* Mg₃InN [Pm-3m]: r²SCAN shear modulus μ 50 GPa, Young's modulus of elasticity 124 GPa
* Ti7VF24 [P-1]: r2SCAN+U shear modulus μ 23 GPa, Young's modulus of elasticity 45 GPa
* AgCuInGaTe₄ [I-4]: r²SCAN shear modulus μ 20 GPa, Young's modulus of elasticity 52 GPa
* Na₂ReBr₆ [P-31m]: r2SCAN+rVV10 shear modulus μ 6 GPa, Young's modulus of elasticity 14 GPa
* Ti₂Ni₃Ir₃ [Pmmm]: r²SCAN shear modulus μ 136 GPa, Young's modulus of elasticity 347 GPa
* Zr3Bi [I-4]: r²SCAN shear modulus μ 44 GPa, Young's modulus of elasticity 115 GPa
* Ca₂Ni₃Rh [R-3m]: GGA-PBEsol shear modulus μ 54 GPa, Young's modulus of elasticity 140 GPa
* Ba₃ThRu₂O₉ [C2/c]: r²SCAN shear modulus μ 42 GPa, Young's modulus of elasticity 113 GPa
* BaCdBi₂ [I4/mmm]: r²SCAN shear modulus μ 21 GPa, Young's modulus of elasticity 52 GPa
* ScHf2Sn [Cmcm]: r²SCAN shear modulus μ 51 GPa, Young's modulus of elasticity 130 GPa
* Mg₄Al [Immm]: r2SCAN+rVV10 shear modulus μ 26 GPa, Young's modulus of elasticity 65 GPa
* Sc₃Pt₂In₃ [P-62m]: r²SCAN shear modulus μ 47 GPa, Young's modulus of elasticity 121 GPa
* Ba₂Mn₂Bi₂O [P6₃/mmc]: r²SCAN shear modulus μ 26 GPa, Young's modulus of elasticity 65 GPa
* SmCu₄P₂ [P4₂/mnm]: r²SCAN shear modulus μ 57 GPa, Young's modulus of elasticity 148 GPa
* Bi2MgTiO6 [R3]: r²SCAN shear modulus μ 44 GPa, Young's modulus of elasticity 115 GPa
* La8Zn7C8As [Cm]: r²SCAN shear modulus μ 29 GPa, Young's modulus of elasticity 76 GPa